DFT results

transition-state theory on optB88-vdW//r2SCAN+rVV10 run on clean Ru(0001), reaction HfCp(NMe2)3 → C11H22HfN3* + H* (by C-H scission; HfCp(NMe2)3 = (cyclopentadienyl)tris(dimethylamido)hafnium) at a full inhibitor layer of (dimethylamino)trimethylsilane (bound by SiMe3(NMe2) → SiC5H14N* + ½ H2; 1.9 per nm²), surface cell area 1.57 nm², p = 10 Pa (remark: not checked against measurements; an unconfirmed saddle; assumes that the H is carried off; the inhibitors move aside, over an unknown barrier; with estimated vibrations) finished: log10(r_net / s⁻¹) per site at 150 °C, competing reactions neglected = -9.0, log10(r_net / s⁻¹) per site at 250 °C, competing reactions neglected = -8.6, log10(r_net / s⁻¹) per site at 350 °C, competing reactions neglected = -8.3
transition-state theory on optB88-vdW//r2SCAN+rVV10 run on amorphous HfO2 with 6.7 OH per nm², reaction [C6H5N]H* + HfCp2Me2 → [C6H5N]Hf(C5H5)2Me* + CH4 (HfCp2Me2 = bis(cyclopentadienyl)dimethylhafnium) at a full inhibitor layer of aniline (bound by aniline + OH* → C6H6N* + H2O; 4.2 per nm²), less one molecule per cell,, 1.19 nm² cell, gas at 10 Pa (remark: not checked against measurements; one patch of a glass that a learned potential made; with estimated vibrations) finished: log10(r_net / s⁻¹) per site at 150 °C, competing reactions neglected = -12.2, log10(r_net / s⁻¹) per site at 250 °C, competing reactions neglected = -10.5, log10(r_net / s⁻¹) per site at 350 °C, competing reactions neglected = -9.3